DFT results

r²SCAN predicts that Si on Hf's site next to Ta on Hf's site in monoclinic HfO2 [P21/c] (charge -1) has a Bader charge of one O atom 4.7 Å from the defect center of -1.35 e, a Bader charge of one Hf atom 4.8 Å from the defect center of 2.63 e, a Bader charge of one Hf atom 5.0 Å from the defect center of 2.63 e and a Bader charge of one Hf atom 5.2 Å from the defect center of 2.65 e.
rev-vdW-DF2 predicts that SiH3CH3* on iPr-amd-precovered Si-terminated CoSi2(111) (1.3 iPr-amd per nm²) (1.49 nm² cell, iPr-amd: N,N'-diisopropylacetamidinate) has a q_Bader(ads) of 0.00 e, a work function shift upon adsorption of -0.03 eV and a highest harmonic wavenumber of the adsorbate of 3033 1/cm.
LAK on r²SCAN geometries predicts that an O atom (bonded to 2 In, 1 Ga and 1 Zn; to 1 In, 1 Ga and 1 Zn without the defect; 3.01 Å from the defect) at an O vacancy holding one H (charge -1; as H on metal; the missing O was bonded to 1 In, 1 Ga and 2 Zn; nearest metals Zn at 1.8 Å, Zn at 1.9 Å, Ga at 2.1 Å, In at 2.4 Å and In at 3.4 Å) in amorphous In-Ga-Zn oxide (In:Ga:Zn = 2:3:1) (remark: such values missed their lab check; a learned potential made the glass; metals trap two of the electrons, and in HSE06 such forms are almost never as stable as charge +1; the sign means little, as η is near 1) has an electric quadrupole coupling constant C_Q of the O-17 nucleus of 3.32 MHz.
r²SCAN+rVV10 gives a free-standing (001) film of 6 cation layers cut from polar orthorhombic (Pca21) Hf0.5Zr0.5O2 (polar axis c, Hf and Zr in alternate planes, 1×2 cell, with 2 × (OH⁻ added on the positive face and H⁺ added on the negative face), doped with 1 N for O and 1 F for O per 53 Å² cell, dopants in the outermost cation layer at the polarization's negative face) (remark: not checked against measurements) an average number of cations coordinated to F of 1, a mean fluorine bond length ⟨d⟩ of 2.070 Å, an average Bader charge on the fluorine atoms of -0.79 e, a mean number of cations bound to NH2 of 2, a mean bond length of NH2 of 2.31 Å and a mean Bader charge of NH2 of -0.64 e.
HSE predicts that a complex of lithium substituting for aluminum and oxygen substituting for nitrogen (Li_Al–O_N) in 2H-aluminum nitride (charge 0, spin 1/2, about Cs symmetry, nucleus: Li with 3 N at 1.92 to 2.35 Å and 1 O at 2.03 Å, part of the defect, 2.35 Å from the atom with the most spin) has a smallest-magnitude principal component of the ⁷Li HFC tensor of -2.70 MHz, a ⁷Li A-tensor eigenvalue with the second-largest absolute value of -10.6 MHz and a ⁷Li principal hyperfine coupling constant of largest magnitude of -11.0 MHz.
transition-state theory on r²SCAN+rVV10 predicts that a single Mn adatom on Ta(110) under 3% of biaxial compression (remark: not checked against measurements) has a k_hop per path along the easiest direction (T = 25 °C) of 3.9e+08 s⁻¹, a k_hop per path along the easiest direction (T = 100 °C) of 2.2e+09 s⁻¹, a k_hop per path along the easiest direction (T = 250 °C) of 1.7e+10 s⁻¹ and a k_hop per path along the easiest direction (T = 400 °C) of 5e+10 s⁻¹.
harmonic transition-state theory on RPBE//rev-vdW-DF2 predicts that the dissociation of adsorbed HCOOH into CHOH* and O* on Rh(111) bearing 1.3 hexafluoroacetylacetonate per nm² (1.57 nm² cell, hfac: hexafluoroacetylacetonate) (remark: the barrier may be too high, as the path starts above the reactants' lowest state; any barrier to entering the layer is left out) has a log10 of the reactive sticking probability at 300 °C, assuming no blocking by the layer of -15.4.
transition-state theory on HSE06-D3(BJ)//r²SCAN+rVV10 predicts that the reaction Si2H5* + H* → SiH2* + SiH4(g) (elimination from an adsorbed fragment; the group's SiH3 leaves with the other site's H, and its Si atom bonds to that site) at the two atoms of one dimer (Ge-Si2H5 and Ge-H) on H-terminated Ge(001)-(2×1) except at the reaction site (slab model with a 2.56 nm² lateral cell) (remark: not checked against measurements; a lower path may exist; a spin crossing wasn't calculated) has a log10 of the rate constant in s⁻¹ at 300 °C of -5.4, a log10 of the rate constant in s⁻¹ at 400 °C of -2.5 and a log10 of the rate constant in s⁻¹ at 500 °C of -0.3.